First-principles data

Crystal	Space group	Theory	Result
AuNi₆Zn₅	P2/m	DFT-r2SCAN	plasma frequency 5.19 eV; rms Fermi velocity 6.17 ×10⁵ m/s; resistivity times mean free path 11.7 ×10⁻¹⁶ Ω m²; lowest plasma frequency 4.45 eV; highest plasma frequency 6.40 eV; resistivity times mean free path along best axis 7.89 ×10⁻¹⁶ Ω m²
NdO₁₂P₄Rb	C2/c	DFT-r2SCAN	formation energy -2.66 eV/atom
AgBa₆Sr₂	P6̄m2	DFT-r2SCAN	density 3.46 g/cm³
Sc4MgRu2Ga	R-3m	DFT-r2SCAN	colour CIELAB (L*) 76; colour CIELAB (a*) -7; colour CIELAB (b*) 5; colour CIELAB (C*) 8
LaMgSi₂	I4₁/amd	DFT-r2SCAN	interband ε2 (0.5 eV) 40; interband ε2 (0.75 eV) 32; interband ε2 (1 eV) 28; interband ε2 (1.25 eV) 24; interband ε2 (1.5 eV) 21; interband ε2 (2 eV) 20
BrFGdH	R3̄m	r2SCAN+rVV10	mean spins with what they induce (Gd) 7 μB
B₂Fe₅Ta₃	P4/mbm	DFT-r2SCAN	states at Fermi level with spin-orbit coupling 0.29 per eV per atom; cohesive energy with spin-orbit coupling 6.06 eV/atom
AgMnS₂	P1̄	r2SCAN shifted to the HSE06 gap	refractive index at long wavelengths 3.34; electronic permittivity 11.1; refractive index at 589 nm 3.41; birefringence at long wavelengths 0.581; birefringence at 589 nm 0.956; onset of direct absorption at 1 per μm 1.49 eV